{"compound": "polar orthorhombic (Pca21) Hf0.5Zr0.5O2 with Mg on 3.12% of the cation sites and compensating vacancies on 1.56% of the O sites", "system": "(001) film, biaxial strain ε = +3%, one quasi-random cation arrangement in a Zr16Hf15MgO63 cell", "method": "LDA", "remark": "not checked against measurements", "calculated bandgap energy (counting any defect levels) [eV]": 3.59}
{"compound": "polar orthorhombic HfO2 containing Zr on 25% of the cation sites in a planar arrangement, adjacent cation planes normal to the b axis being filled in turn", "system": "uniform P → −P switching, O through the cation planes via Pbcm, unstressed Hf24Zr8O64 cell", "method": "HSE06 on r²SCAN+rVV10 geometries", "calculated bandgap energy (at the transition state) [eV]": 5.74}
{"compound": "tetragonal (P42/nmc) ZrO2 doped with Ge on 3.12% of the cation sites, plus uncompensated vacancies on 3.12% of the O sites", "system": "0 GPa, Zr31GeO62 quasirandom supercell, single configuration", "method": "HSE06 on r²SCAN+rVV10 geometries", "remark": "not checked against measurements", "calculated bandgap energy (counting any defect levels) [eV]": 2.11}
{"compound": "Be-doped rutile TiO2 (1 Be on Ti sites and 1 on interstitial sites per 16 f.u.)", "system": "lowest-energy config. found, stress = 0, SG C2/m", "method": "HSE06 on r²SCAN+rVV10 geometries", "remark": "not checked against measurements; the rutile cell is partly reconstructed; the rutile cell can't hold a distortion that may lower it", "calculated bandgap energy [eV]": 3.49}